Q: What does r2SCAN-D4//ωB97X-D3(BJ) give for the gas-phase dissociative ionization e⁻ + Hf(SiH3)(NMe2)3 → Hf(NMe2)3⁺ + SiH3 + 2 e⁻ (remark: not checked against measurements)?
A: The thermochemical threshold at 0 K is 8.19 eV.

Q: What does r2SCAN+rVV10 give for the band of the bend of OH bonded to two Al (mixed with the antisymmetric Mo-F stretch of F bonded to Mo; the 7th highest in wavenumber of 7 such; one mode per cell) at the reacting site before the step O-H* + (O)2MoF4* → (O)3MoF3* + HF (earlier: MoF6 binds at O-H and loses F as HF, then the grafted group loses F as HF to another O-H) on hydroxylated α-Al$_{2}$O$_{3}$(0001) (15.3 bridging OH/nm²) (supercell cross-section 1.4 nm²) (remark: such values missed their lab check in r2SCAN+rVV10; less sure, as it couples to atoms that were held)?
A: The harmonic frequency is 615 1/cm.

Task: estimate the ωB97M-V//ωB97X-D3(BJ) result for the gas-phase dissociative ionization e⁻ + Zr(OMe)4(OMe2) → Zr(OMe)4⁺ + Me2O + 2 e⁻ (remark: not checked against measurements).
Answer: thermochemical threshold at 0 K 9.46 eV

Task: estimate the RPBE//r2SCAN+rVV10 result for the reaction La(dmae)* + F* + Hdmae(g) → La(dmae)2* + HF(g) (dmae = 2-dimethylaminoethoxide) at a top La atom (originally bonded to 9 F) on LaF$_{3}$ surface with (0001) orientation (1.33 nm^2 surface supercell) (remark: not checked against measurements; a state may be metastable; crowded by its periodic images).
Answer: reaction energy of ligand uptake 1.05 eV

Q: What does DFT-r2SCAN give for an O atom (bonded to 3 In; 3.35 Å from the defect) at an O vacancy with one H 2.1 Å away (charge -1; as H on metal; the missing O was bonded to 2 In and 1 Ga; the metals nearest to the vacant site are Ga at 1.6 Å, In at 2.0 Å, In at 2.2 Å, In at 3.7 Å and Ga at 3.7 Å) in amorphous indium gallium oxide with an atomic In:Ga ratio of 1:1 (remark: not checked against measurements; a learned potential made the glass; it may ionize in a larger cell; metals trap two of the electrons, and in HSE06 such forms are almost never as stable as charge +1; without the cell's charged background, about 0.2 eV higher per unit of positive charge; with the core hole its sign may differ)?
A: The initial-state O 1s core-level binding energy shift relative to the O average in the defect-free film is -0.29 eV and the ΔE$_{B}$(O 1s, initial state) with respect to the same site in the defect-free cell is 0.01 eV.

Task: estimate the DFT-r2SCAN result for vacancy-mediated migration of Ni in molybdenum monocarbide [P$\bar{6}$m2] (substitutional on the Mo site, paired with V_Mo) (remark: this method missed its lab check).
Answer: E$_{a}$ for diffusion at constant c$_{v}$ 2.23 eV

Q: What does LAK on r2SCAN geometries give for an O atom (bonded to 3 Ga; to 1 In and 3 Ga without the defect; 2.57 Å from the defect) at interstitial H (charge -1; as H on metal; nearest metals In at 1.8 Å, In at 2.0 Å, Ga at 2.7 Å, Ga at 2.9 Å and Ga at 3.0 Å) in amorphous In-Ga oxide (In:Ga = 1:2) (remark: such values missed their lab check; a learned potential made the glass; usually not the lowest form at this charge)?
A: The NQCC C_Q for ¹⁷O is 3.71 MHz.

Task: estimate the r2SCAN on r2SCAN+rVV10 geometries result for iodine-doped 2H-MoSe$_{2}$ (P63/mmc) at a doping level of 6.7×10²⁰ atoms/cm³ (2.08% Se-site substitution) (bulk layered compound, periodic impurities in the neutral charge state, lattice vectors from r2SCAN+rVV10 before doping, SOC off) (remark: the same calculation in HSE06 missed its lab check).
Answer: calculated energy gap change of the dopant-free host with an equal number of excess electrons in a homogeneous neutralizing background -0.002 eV

Task: estimate the DFT-r2SCAN result for interstitial Y in amorphous LaAlO$_{3}$ (total cell charge +3, mean over cells of the lowest-energy site) (remark: a learned potential made the glass).
Answer: Q$_{B}$(Y) 2.20 e and net spin magnetization 0.0 Bohr magnetons

Task: estimate the PBEsol on HSE06 geometries result for Os on Zn's site in wurtzite ZnO [P63mc] (charge +3, spin 1/2, about Cs symmetry, nucleus: O with 4 Zn at 1.93 to 1.99 Å, 3.94 Å from the atom with the most spin, mean of 2 alike).
Answer: ¹⁷O A$_{iso}$ -4.40 MHz, anisotropic ¹⁷O hyperfine coupling constant b (A∥ = a + 2b) -1.27 MHz, oxygen-17 quadrupole coupling constant (QCC) -0.44 MHz and Voronoi spin population of the atom 0.007 electrons

Task: estimate the DFT-r2SCAN result for O on the P site adjacent to Si on the In site in zincblende indium(III) phosphide (charge 0, Cs symmetry, atom: the defect's O, with 1 Si and 1 In as neighbours).
Answer: angle at the oxygen atom between its bonds to Si and In 144 deg

Task: estimate the transition-state theory on HSE06-D3(BJ)//r2SCAN+rVV10 with a CCSD(T) cluster correction result for the reaction OH* + AcOH → OAc* + H2O (surface group's replacement) on α-cristobalite SiO$_{2}$(101) surface with 4.9 single silanol groups/nm² (slab area 1.63 nm² per cell) (remark: not checked against measurements).
Answer: lg(k/s⁻¹) for passage over the barrier from the adsorbed state at 300 °C 1.3 and lg(k/s⁻¹) for passage over the barrier from the adsorbed state at 400 °C 2.9

Q: What does ωB97M-V/SMD//B3LYP-D4 with 12 explicit outer waters give for the aqueous [Zr(C$_{4}$H$_{4}$O$_{5}$)(OH)$_{2}$(H$_{2}$O)$_{2}$] complex (pentagonal bipyramidal, singlet, ligand bound by 1 alcohol OH and 2 carboxyl O, protonated at coordinated alcohol O; ligand, in any protonation state: L-malate)?
A: The combined IAO charge of all outer-sphere H2O molecules is 0.05 e.

Q: What does HSE06 on r2SCAN geometries give for an In atom (neighbours O at 2.06, 2.13 and 2.19 Å; nearest metal Ga at 3.12 Å; 2.06 Å from the defect) with the most spin in its sphere at an O vacancy (charge +1; the missing O was bonded to 1 In and 2 Ga; nearest metals In at 2.1 Å, Ga at 2.2 Å, Ga at 2.4 Å, Ga at 2.8 Å and Ga at 2.8 Å) in amorphous indium gallium oxide with an atomic In:Ga ratio of 1:5 (remark: a learned potential made the glass; this form is never the stable one in HSE06)?
A: The atomic s spin population ρ$_{s}$ in the PAW sphere is 0.241 electrons, the α minus β p-electron population in the atom's PAW sphere is 0.077 electrons and the d-orbital spin population in the atom's PAW sphere is 0.008 electrons.

Q: What does DFT-r2SCAN give for Ga on Ge's site next to interstitial Li in diamond-cubic Ge [Fd-3m] (at the measured lattice, charge 0, C3v symmetry, atom: the defect's Li, with 1 Ga and 9 Ge as neighbours)?
A: The on-site IFC along the stiffest principal axis (rest of the lattice fixed) is 3.35 eV/Å², the self-force constant along the middle principal axis with the rest of the lattice frozen is 3.09 eV/Å² and the minimum principal value of the onsite force-constant tensor Φ$_{ii}$ (all other atoms clamped) is 3.01 eV/Å².

Q: What does DFT-HSE06 give for oxygen vacancy with incorporated hydrogen near the interface between amorphous HfO$_{2}$ and the amorphous InGaZn$_{4}$O$_{7}$ beneath it (1.8 Å deep in a-HfO$_{2}$, measured from interface 1) (remark: one site in one model; one charge is only metastable; the passivant doesn't stay bonded at the defect; the defect moves or rebonds away from this site; includes a wider rearrangement of the stack; this method missed its lab check)?
A: The defect level (+3/+2) above E$_{V}$ of a-InGaZn$_{4}$O$_{7}$ is 5.61 eV.

Task: estimate the LAK with a full core hole on r2SCAN geometries result for an O atom (of a hydroxyl; neighbours In at 2.13 Å (which has 5 O), In at 2.19 Å (6 O); H at 0.987 Å; 0.99 Å from the defect) at interstitial H (charge +1; as a hydroxyl; nearest metals In at 2.6 Å, In at 2.6 Å, In at 2.9 Å, Ga at 3.1 Å and In at 3.1 Å) in amorphous InGaZnO4 of low density (5.24 g/cm³) (1 eV broadening, energy scale calibrated to ZnO's measured peak) (remark: not checked against measurements; a learned potential made the glass).
Answer: O K-edge absorption cross section at the 1st of 2 peaks 0.93 Mb and σ$_{peak}$ (O K-edge, 2nd of 2 peaks) 1.39 Mb

Task: estimate the LAK + Landauer transport result for O_i at the asymmetric Σ27 GB of fcc Ir, (1 $\bar{4}$ 1)/($\bar{1}$1 $\bar{4}$ 5), θ = 35.4° (123 sites prescreened with a machine-learned potential, this one at rank 64 from the most stable, 1.06 solute atoms per square nanometre) (remark: the same calculation in r2SCAN missed its lab check on pure metals' clean boundaries).
Answer: additional specific resistance due to the solute 0.137 fΩ m², Sharvin-corrected specific resistance 0.786 fΩ m², average probability that an electron coming from the (1 $\bar{4}$ 1) grain is reflected 61.5 %, average probability that an electron coming from the ($\bar{1}$1 $\bar{4}$ 5) grain is reflected 60.8 % and Landauer conductance per unit area 0.7781 ×10¹⁵ S/m²

Task: estimate the harmonic transition-state theory on optB88-vdW//rev-vdW-DF2 result for the dissociation step *Mo(PF$_{3}$)$_{6}$ → *Mo(PF$_{3}$)$_{5}$ + *PF$_{3}$ on H/Mo(110) with 4.6 H atoms per nm² already on the surface (cell cross-section 1.75 nm^2) (remark: the same calculation in rev-vdW-DF2 missed its lab check on clean surfaces' barriers; any barrier to entering the layer is left out; only an estimate, as no saddle converged; may be too fast, as any rise to the separated fragments isn't counted).
Answer: log10 γ (reaction probability per gas-phase collision with the surface, no blocking by the layer, 300 °C) -0.3

Task: estimate the DFT-HSE06 result for Pd on the Si site in 4H-silicon carbide [P6$_{3}$mc] (4H polytype, charge 0, spin 1, on the hexagonal site of Si, about Cs symmetry, nucleus: Si with 4 C at 1.85 to 1.90 Å, 3.11 Å from the atom with the most spin, mean of 2 alike) (remark: the ground state is unsure; the isotropic part lacks core polarization).
Answer: Fermi-contact hyperfine coupling a for silicon-29 8.38 MHz and anisotropic part b of the silicon-29 hyperfine interaction (where A∥ = a + 2b) -0.17 MHz

Q: What does r2SCAN+rVV10 give for a short-circuited RuAl(110)/Hf$_{0.5}$Zr$_{0.5}$O$_{2}$(001)/RuAl(110) capacitor with a ferroelectric Pca2_1 film (8 cation planes thick, ordered alloy, CsCl-type RuAl strained to fit the film, abrupt single-domain model, polarization counted from cubic fluorite, with 1/2 O removed and 1/2 F added for each outermost cation at its top interface, polarized toward the top interface, at the interface that the polarization points away from) (remark: not checked against measurements)?
A: The areal density of Zr(film)–Ru(electrode) contacts is 6.3 per nm², the min. contact length (film Zr to electrode Ru) is 2.73 angstrom, the average Zr–Ru contact length (Zr in the film, Ru in the electrode) is 3.29 angstrom, the areal density of Hf(film)–Ru(electrode) contacts is 6.3 per nm², the min. contact length (film Hf to electrode Ru) is 2.77 angstrom and the average Hf–Ru contact length (Hf in the film, Ru in the electrode) is 3.34 angstrom.

Task: estimate the HSE06-D3(BJ) on r2SCAN+rVV10 geometries result for one H2O molecule on free-standing monolayer h-BN with a triangular 16-atom hole (ten B and six N) whose 12 rim atoms are replaced by O (the relaxed defect's faces differ, one named the top side) (remark: r2SCAN+rVV10 missed its lab check on the few such cases measured).
Answer: ΔE$_{ads}$ for physisorption on the top side, negative when bound -0.290 eV and energy at the in-pore minimum relative to the free gas -0.29 eV

Task: estimate the transition-state theory with Eckart tunneling on PW6B95-D3(BJ)//ωB97X-D3(BJ) result for the gas-phase addition Mo((CH3)3CN)2Cl2 + SiH4 → Mo((CH3)3CNH)((CH3)3CN)(SiH3)Cl2 (remark: not checked against measurements; may be far slower at low pressure).
Answer: log10(k$_{∞}$/cm³ molecule⁻¹ s⁻¹) at 100 °C -30.4, log10(k$_{∞}$/cm³ molecule⁻¹ s⁻¹) at 200 °C -27.0, log10(k$_{∞}$/cm³ molecule⁻¹ s⁻¹) at 300 °C -24.6 and log10(k$_{∞}$/cm³ molecule⁻¹ s⁻¹) at 400 °C -23.0

Q: What does G0W0@ωB97X-D3(BJ)//ωB97X-D3(BJ) give for gaseous HfCp2F (name: bis(cyclopentadienyl)fluorohafnium) (remark: not checked against measurements)?
A: The ionization energy of occupied level 1, counted from the highest, degenerate levels grouped is 5.7 eV, the ionization energy of occupied level 2, counted from the highest, degenerate levels grouped is 8.7 eV, the ionization energy of occupied level 3, counted from the highest, degenerate levels grouped is 9.1 eV, the ionization energy of occupied level 4, counted from the highest, degenerate levels grouped is 9.4 eV, the ionization energy of occupied level 5, counted from the highest, degenerate levels grouped is 9.6 eV and the ionization energy of occupied level 6, counted from the highest, degenerate levels grouped is 13.1 eV.